First-principles data

When Bi3InTe6 [R3m] is calculated with DFT-HSE06, the theoretical band gap is 0.5 eV. When PtPS [Pbcn, no. 60] is calculated with HSE06+D3, the theoretical band gap is 2.4 eV. When Ba7AgGa5Se15 [P31c] is calculated with DFT-HSE06, the theoretical band gap is 3.0 eV. When orthorhombic SrSnO3 [Pnma, no. 62] is calculated with DFT-HSE06, the theoretical band gap is 3.5 eV. When it is measured, the optical gap is 4.06 eV (perovskite). When Zn3TeO6 [R-3, no. 148] is calculated with DFT-HSE06, the theoretical band gap is 3.4 eV. We ran DFT-HSE06 on Pb27Ti2IrO33 [P1, no. 1] and found that its theoretical band gap is 1.3 eV. When U8CuSb8Te7 [I4mm, no. 107] is calculated with r²SCAN+rVV10, the theoretical band gap is 0.0 eV. We ran G0W0 with spin-orbit coupling on Sr-hardystonite (Sr2ZnSi2O7) and found that its theoretical band gap is 7.1 eV. When Tb3NS3 [Pnma, no. 62] is calculated with DFT-HSE06 (remark: 4f levels left out), the theoretical band gap is 2.3 eV. We ran DFT-r2SCAN on Ru5Ir3 [Pmm2, no. 25] and found that its theoretical band gap is 0.0 eV. When La2MgTiO6 [P21/c, no. 14] is calculated with DD-RSH-CAM with spin-orbit coupling, the theoretical band gap is 6.2 eV. When Ba2GeTe2Se2 [P21/m, no. 11] is calculated with DFT-HSE06, the theoretical band gap is 1.6 eV. We ran an optimally tuned hybrid on B1 MgO and found that its theoretical band gap is 8.1 eV. Experimentally, it has a band gap of 7.5 eV (rocksalt, direct). We ran DFT-HSE06 on Bi3InSn2Se8 [C2/m, no. 12] and found that its theoretical band gap is 0.7 eV. We ran r²SCANh on Sm3AuO6 [P-1, no. 2] (remark: 4f levels left out) and found that its theoretical band gap is 3.2 eV. We ran DFT-r2SCAN on Ti3Co2Ga3 [P-62m, no. 189] and found that its theoretical band gap is 0.0 eV. We ran DFT-HSE06 on BaCa7Ti8O24 [I-4m2] and found that its theoretical band gap is 3.8 eV. We ran DFT-HSE06 on WSi [P4/nmm, no. 129] and found that its theoretical band gap is 0.0 eV. We ran DFT-r2SCAN on Pd5HgSe [P4/mmm] and found that its theoretical band gap is 0.0 eV. When Bi16MnTi15O56 [P-1] is calculated with DFT-r2SCAN, the theoretical band gap is 2.2 eV. We ran DFT-HSE06 on Tl7CuS8O24F8 [Cm, no. 8] and found that its theoretical band gap is 5.0 eV. When CdZn4O5 [I-4] is calculated with HSE06+D3, the theoretical band gap is 2.0 eV. We ran DFT-HSE06 on Li24CoNb7O28 [P1, no. 1] and found that its theoretical band gap is 1.5 eV. We ran DFT-HSE06 on LaFeTeO6 [P-31c, no. 163] and found that its theoretical band gap is 3.8 eV. When InSbSe [Pm, no. 6] is calculated with G0W0 with spin-orbit coupling, the theoretical band gap is 1.6 eV. We ran DFT-r2SCAN on Y2CuIn8 [P4/mmm, no. 123] and found that its theoretical band gap is 0.0 eV. We ran DFT-HSE06 on Ag8In7ZrTe8Se8 [C2, no. 5] and found that its theoretical band gap is 0.0 eV. When Cu2GaAlS4 [I-4, no. 82] is calculated with DFT-HSE06, the theoretical band gap is 2.6 eV. When Cu4SnP10 [R3m] is calculated with DFT-HSE06, the theoretical band gap is 1.1 eV. When Rb2Ti4O9 [C2/m, no. 12] is calculated with an optimally tuned hybrid with spin-orbit coupling, the theoretical band gap is 5.5 eV. We ran DFT-HSE06 on Ti9SnO20 [C2/m, no. 12] and found that its theoretical band gap is 3.4 eV. When Ca2AlF7 [Pnma, no. 62] is calculated with DFT-HSE06, the theoretical band gap is 9.6 eV.